When potassium hydrogen selenite in P-1 is calculated with DFT (r2SCAN) (remark: without LO-TO splitting), the highest Γ-point phonon frequency is 3119 1/cm.
We ran DFT (r2SCAN) on Cu7YO12 in Im-3 (remark: without LO-TO splitting) and found that its highest Γ-point phonon frequency is 632 1/cm.
When TiTa2O6 in P42/mnm is calculated with r²SCAN+U (remark: without LO-TO splitting), the highest Γ-point phonon frequency is 819 1/cm.
When rubidium manganese bromide in P63/mmc is calculated with r²SCAN+U+rVV10 (remark: without LO-TO splitting), the highest Γ-point phonon frequency is 230 1/cm.
We ran DFT (r2SCAN) on TaSbO5 in C2/c (remark: without LO-TO splitting) and found that its highest Γ-point phonon frequency is 932 1/cm.
We ran r²SCAN+rVV10 on GeAsP in C2 (remark: without LO-TO splitting) and found that its highest Γ-point phonon frequency is 379 1/cm.
We ran DFT (r2SCAN) on Sc5NCl8 in C2/m (remark: has imaginary modes; without LO-TO splitting) and found that its highest Γ-point phonon frequency is 511 1/cm.
We ran DFT (r2SCAN) on FeGa in R-3m (remark: without LO-TO splitting) and found that its highest Γ-point phonon frequency is 300 1/cm.
When BaLiB3S6 in Cc is calculated with DFT (r2SCAN) (remark: without LO-TO splitting), the highest Γ-point phonon frequency is 945 1/cm.
When NbBa2F8 in Cm is calculated with DFT (r2SCAN) (remark: without LO-TO splitting), the highest Γ-point phonon frequency is 582 1/cm.
We ran DFT (r2SCAN) on AlCuTeS in I212121 (remark: without LO-TO splitting) and found that its highest Γ-point phonon frequency is 389 1/cm.
We ran r²SCAN+rVV10 on MgBa2Se3 in Pnma (remark: without LO-TO splitting) and found that its highest Γ-point phonon frequency is 306 1/cm.
When CrMgSe2 in P4/mmm is calculated with DFT (r2SCAN) (remark: without LO-TO splitting), the highest Γ-point phonon frequency is 232 1/cm.
When strontium hafnate in P4/mbm is calculated with DFT (r2SCAN) (remark: has imaginary modes; without LO-TO splitting), the highest Γ-point phonon frequency is 796 1/cm.
When Ba5Gd8Zn4O21 in I4/m is calculated with DFT (r2SCAN) (remark: without LO-TO splitting), the highest Γ-point phonon frequency is 584 1/cm.
When MgK6O4 in P63mc is calculated with DFT (r2SCAN) (remark: without LO-TO splitting), the highest Γ-point phonon frequency is 464 1/cm.
When Cd2K2O3 in P21/c is calculated with DFT (r2SCAN) (remark: without LO-TO splitting), the highest Γ-point phonon frequency is 557 1/cm.
When SnNi2Sc2 in P4/mbm is calculated with DFT (r2SCAN) (remark: without LO-TO splitting), the highest Γ-point phonon frequency is 238 1/cm.
We ran DFT (r2SCAN) on germanium(IV) sulfate in R3 (remark: without LO-TO splitting) and found that its highest Γ-point phonon frequency is 1408 1/cm.
When lanthanum yttrium oxide in C2 is calculated with DFT (r2SCAN) (remark: without LO-TO splitting), the highest Γ-point phonon frequency is 556 1/cm.
When TaAg3S4 in Pmn21 is calculated with DFT (r2SCAN) (remark: without LO-TO splitting), the highest Γ-point phonon frequency is 428 1/cm.
When HfAgSi2O7 in C2 is calculated with DFT (r2SCAN) (remark: without LO-TO splitting), the highest Γ-point phonon frequency is 1080 1/cm.
We ran DFT (r2SCAN) on Hf3PN6 in Cmc21 (remark: has imaginary modes; without LO-TO splitting) and found that its highest Γ-point phonon frequency is 963 1/cm.
When Mo2Ba3O8 in C2 is calculated with r²SCAN+U (remark: without LO-TO splitting), the highest Γ-point phonon frequency is 834 1/cm.